First-principles data

PBEsol ΔSCF on r2SCAN geometries gives a substitutional bismuth impurity at the tin site in rutile SnO₂ [No. 136] (charge +1, atom: Sn with 6 O at 2.05 to 2.09 Å, 3.2 Å from the defect) (remark: such values missed their lab check, which had only other elements) a core-level Sn 3d binding-energy shift (relative to the perfect crystal) of 0.39 eV.